PbSiGe2 [Pmm2] | PBEsol | calculated bandgap 0.00 eV
In$_6$AsSb$_5$ [P3m1], +3% biaxial strain in the (0001) plane, other dimensions held | r2SCAN (remark: doubtful: the gap is so narrow that the bands may be crossed or inverted) | calculated bandgap 0.09 eV